Simulation summary

Compound & System & Functional & Remark & Chemical shift of the O K absorption edge onset vs. the same atom with the defect absent [eV] & O K-edge NEXAFS centroid shift referenced to the same atom without the defect [eV] \\
\hline
InGaZnO4 with an amorphous structure & O atom (neighbours Zn at 1.98 Å (which has 4 O), In at 2.08 Å (5 O), In at 2.13 Å (4 O), Ga at 2.32 Å (4 O); 2.23 Å from the defect) at an O vacancy (charge 0; the missing O was bonded to 1 In, 2 Ga and 1 Zn; nearest metals Ga at 1.5 Å, Ga at 1.7 Å, Zn at 2.2 Å, In at 2.4 Å and Ga at 3.5 Å) & r2SCAN with a full core hole & such values missed their lab check; a learned potential made the glass & -0.10 & -0.13 \\